Calculated properties

compound	space group	case	theory	remark	result	measured
reaction Ir(MeCp)(chd)* → Ir(cyclo[CH2CHCHCHCHCH])(MeCp)* + H* on Ir(211)	-	chd: 1,3-cyclohexadiene	r2SCAN+rVV10//rev-vdW-DF2	this method puts whole depositions too far uphill; a pose with a barely broken bond is lower	reaction energy for separately adsorbed reactants and products -1.43 eV	-
clean NiAl(110)	-	Cl atom (in CH3Cl2Si; bonded to Si; one of 2 alike) of reacted SiMeCl3 (split into CH3Cl2Si (on Ni) and Cl (on Al and Ni)), coverage = 1.08/nm2	r2SCAN on r2SCAN+rVV10 geometries	other products may be lower	Cl Bader charge (ground state) -0.79 e; Bader charge on Cl in the core-hole state, including the charge of the hole -0.09 e; number of electrons gained by the adsorbate on core-hole formation from Bader analysis, which overestimates the charge transfer 0.61; range of initial-state Cl 2p3/2 core-level shifts among like atoms (max − min) 0.14 eV	-
the gas-phase ion-pair formation e⁻ + SiBrI → SiI⁺ + Br⁻ + e⁻	-	-	ωB97M-V//ωB97X-D3(BJ)	not checked against measurements	thermodynamic energy threshold E_thr at 0 K 7.47 eV	-
gaseous LaCl2(NCO)⁻	-	doublet, anion of: dichloro(isocyanato)lanthanum	ωB97X-D3(BJ)	-	ZPE correction 0.381 eV; lowest harmonic vibrational wavenumber 23 cm^-1; maximum harmonic vibrational wavenumber 2287 cm^-1	-
tetragonal (P42/nmc) ZrO2 with N on 3.12% of the anion sites and compensating vacancies on 1.56% of the O sites	-	stress-free, Zr32O61N2 cell	DFT (LDA)	the same calculation in r2SCAN+rVV10 missed its lab check	direction-averaged clamped-strain static permittivity 38.6; minimum principal static dielectric constant (clamped, constant strain) 21.8; intermediate principal clamped static permittivity ε^S 45.3; largest principal static dielectric constant at fixed strain 48.6	-
cubic indium phosphide	F-43m, No. 216	Ti_In	DD-RSH-CAM	less sure for a partly filled d or f shell; this method missed its lab check	(1+/0) donor level above the valence band 0.44 eV; donor ionization energy (1+/0) 1.01 eV	InP (F-43m): defect level below the conduction band = 0.62 eV (for Ti, donor, Ti4+/Ti3+, temperature-dependent Hall effect), defect level below the conduction band = 0.63 eV (for Ti, donor, substitutional, DLTS)
Ga-Zn-O in the amorphous phase (Ga:Zn at. ratio 5:1)	-	O atom (neighbours Ga at 1.86 Å (which has 4 O), Ga at 1.89 Å (3 O), Ga at 1.90 Å (4 O); 2.96 Å from the defect) at an O vacancy (charge +1; the missing O was bonded to 2 Ga and 2 Zn; nearest metals Ga at 1.8 Å, Zn at 2.0 Å, Zn at 2.2 Å, Ga at 2.3 Å and Ga at 3.2 Å)	LAK on r2SCAN geometries	a learned potential made the glass; this form is never the stable one in HSE06	spin-up minus spin-down s-electron count in the atomic PAW sphere 0.008 electrons; p-electron spin moment of the atom within its PAW sphere 0.047 electrons	-
In-Zn-O in the amorphous phase (In:Zn at. ratio 5:1)	-	H atom (of a hydroxyl; nearest O at 0.971 and 2.20 Å; its O has Zn at 2.01 Å (which has 4 O), In at 2.12 Å (5 O)) at interstitial H (charge -1; as a hydroxyl; nearest metals Zn at 2.4 Å, Zn at 2.5 Å, In at 2.7 Å, In at 2.7 Å and In at 3.5 Å)	DFT (r2SCAN)	such values missed their lab check, which had only other elements; a learned potential made the glass; it may ionize in a larger cell; metals trap two of the electrons, and in HSE06 such forms are almost never as stable as charge +1; includes a lasting rearrangement of the glass	NQCC C_Q for ²H 0.281 MHz; electric field gradient asymmetry parameter 0.03	-
HfSiO4	I41/amd	vacancy of O next to a vacancy of Si, charge -2, atom: O with 2 Hf at 1.96 Å, 1.8 Å from the defect	PBEsol ΔSCF on r2SCAN geometries	such values missed their lab check	O 1s core-level binding energy shift from the defect-free crystal -2.52 eV	-
Si–O bond cleavage in SiF3-OSi(OH)3 (a cluster model of SiO2) by HF together with H3O⁺ in aqueous solution	-	3 extra explicit H2O, [preassociated etchant] = 1 M, associative mechanism	LC-ωPBE-D3(BJ)/SMD//B3LYP-D4	this method missed its lab check	complexation free energy at 25 °C (reactant complex minus separated reactants) 24.3 kJ mol⁻¹; free energy of the Si–F bond-forming transition state TS1 relative to the isolated reactants at 25 °C 40.1 kJ mol⁻¹; Gibbs energy change from the separated reactants to the first intermediate (adduct) at 25 °C 20.5 kJ mol⁻¹; free energy of the second transition state (formation of the Si–O bond) relative to the isolated reactants at 25 °C 44.4 kJ mol⁻¹; G(INT2, adduct) − G(separated reactants) at 25 °C 28.1 kJ mol⁻¹; ΔG‡ for H transfer via TS3 measured from the separated reactants at 25 °C 30.0 kJ mol⁻¹	-
bare Cu(111)	-	tetrakis(tert-butoxo)hafnium adsorbed on a full inhibitor layer of butanethiol (bound by BuSH → C4H9S* + ½ H2; 6.1 per nm²), 1.48 nm² cell, gas at 10 Pa	transition-state theory on r2SCAN+rVV10	not checked against measurements; with estimated vibrations	log10(equilibrium coverage) of the molecularly adsorbed species at 250 °C, as a fraction of sites and with reactions neglected -12.4	-
NiSi (MnP-type) (101) plane, Si-terminated, no roughness or adsorbates	-	cut with its top layer 0.63 Å above the next (Si) layer, termination variant 1, primitive surface cell	DFT (r2SCAN)	-	surface interlayer relaxation Δd12/d0 (negative for contraction) -13.8 %	-
bare Ru(0001)	-	reaction HfCp(NMe2)3 → C11H22HfN3* + H* (by C-H scission; HfCp(NMe2)3 = (cyclopentadienyl)tris(dimethylamido)hafnium) at a full inhibitor layer of benzenethiol (bound by PhSH → C6H5* + S* + ½ H2; 1.9 per nm²), 1.57 nm² cell, gas at 10 Pa	transition-state theory on rev-vdW-DF2//r2SCAN+rVV10	not checked against measurements; a product has no bond to the surface, and might desorb; assumes that the H is carried off; the inhibitors move aside, over an unknown barrier; with estimated vibrations	log10 of net reaction events per site per second at 150 °C, disregarding competing reactions -21.0; log10 of net reaction events per site per second at 250 °C, disregarding competing reactions -18.3; log10 of net reaction events per site per second at 350 °C, disregarding competing reactions -16.5	-
electron-impact dissociative attachment of SiFCl2Br gas forming SiCl2Br and F⁻	-	-	CCSD(T)//ωB97X-D3(BJ)	not checked against measurements	thermodynamic energy threshold E_thr at 0 K 3.25 eV	-
F⁻ formation from gaseous InH2F by electron-induced ion-pair dissociation, leaving InH2⁺	-	-	PBE0-D3(BJ)//ωB97X-D3(BJ)	not checked against measurements	thermodynamic energy threshold E_thr at 0 K 8.42 eV	-
C on the O site of o-Hf0.5Zr0.5O2 sandwiched between TiN(111) electrodes having 5.6 more O per nm²	-	interface #1, 1.4 Å from the electrode's outermost atomic layer, first shell of 2 Hf and 3 Ti, 6.3×10¹³/cm²	hybrid DFT (HSE06)	one site in one model; run without spin; not checked against measurements	defect formation energy with EF fixed at the electrode's Fermi level and graphite and O2 molecules as reservoirs 3.27 eV	-
Ti-adsorbed fcc Rh(100), 1 Ti atom per simulation cell	-	A = 116 Å² per surface cell	DFT (r2SCAN)	not checked against measurements	k∥-conserving fraction of electron reflection 0.75; interband reflection probability of electrons 0.30	-
α-quartz germanium dioxide	P3_121, No. 152	V_O, charge +1, spin 1/2, about C1 symmetry, nucleus: O with 2 Ge at 1.74 Å, 4.43 Å from the atom with the most spin	DD-PBE0 on HSE06 geometries	this charge is never the stable one	isotropic ¹⁷O HFCC -7.15 MHz; axial component of the ¹⁷O hyperfine tensor, (A∥ − A_iso)/2 -0.94 MHz; electric quadrupole interaction constant eQV_zz/h of O-17 -7.73 MHz; spin density integrated over the atom's Voronoi cell 0.006 electrons	-
low-density a-InGaZnO4 (ρ = 4.75 g/cm³)	-	O atom (bonded to 2 In, 1 Ga and 1 Zn; 3.41 Å from the defect) at an O vacancy holding one H (charge +1; as H on metal; the missing O was bonded to 1 In and 2 Ga; nearest metals In at 2.0 Å, Ga at 2.7 Å, Ga at 2.9 Å, Zn at 3.2 Å and Zn at 3.3 Å)	DFT (r2SCAN)	not checked against measurements; a learned potential made the glass; includes a lasting rearrangement of the glass; without the cell's charged background, about 0.2 eV higher per unit of positive charge; with the core hole its sign may differ	initial-state O 1s core-level shift (CLS) from the mean O binding energy in the defect-free film 0.22 eV; ΔEB(O 1s, initial state) with respect to the same site in the defect-free cell 0.07 eV	-
AlN(10-10), with one OH on each top Al and one H on each top N, after adsorbing 8.6 HF per nm²	-	A = 0.93 nm² per surface cell	r2SCAN+rVV10	a rebuilt layer, which a real surface needn't reach; the starting surface has a lower form	mean QTAIM (Bader) atomic charge in the starting surface, surface Al subsequently bonded to 1 added F 2.52 e; avg. Bader partial charge, surface Al carrying 1 added F, after modification 2.55 e; starting mean length of the surviving Al–N back bonds at surface Al to which 1 added F will be bonded 1.893 angstrom; avg. Al-N back bond length, modified surface, intact bonds, surface Al with 1 added F 1.951 angstrom	-
monoclinic hafnium oxide	P2_1/c, No. 14	Ru_Hf	DD-RSH-CAM	less sure for a partly filled d or f shell	(1+/0) donor level above the valence band 2.32 eV; donor ionization energy (1+/0) 4.47 eV; acceptor ionization energy (0/1-) 3.27 eV; (0/1-) acceptor level below the conduction band 3.52 eV; (1-/2-) double acceptor level above the valence band 4.76 eV; (1-/2-) double acceptor level below the conduction band 2.02 eV	-
monoclinic (P21/c) HfO2 where Y and Ti occupy 6.25% and 3.12% of the cation sites and compensating vacancies occupy 1.56% of the O sites	-	σ = 0, single SQS configuration, Hf29Y2TiO63	DFT (LDA)	not checked against measurements	ΔE relative to the polar Pca2_1 phase -44.5 meV per formula unit	-
cubic boron nitride	-	N_i, charge: 0 e, spin state: S = 1/2, approximate point group: 222 (D2)	r2SCAN on HSE06 geometries	-	total spin-up minus spin-down population of the B atoms 0.10 electrons; total spin-up minus spin-down population of the N atoms 0.90 electrons	-
a-Si3N4 slab terminated by NH2 (4.3 nm⁻²) and NH (4.3 nm⁻²)	-	methoxo(methyl)bis(methylcyclopentadienyl)hafnium adsorbed on a full inhibitor layer of butanal (bound by butanal → C4H8O*; 0.9 per nm²), slab cell with a surface area of 1.16 nm²	optB88-vdW//r2SCAN+rVV10	not checked against measurements; one patch of a glass that a learned potential made; the slab has a lower form	adsorption energy for molecular (undissociated) adsorption, negative if favourable -1.40 eV	-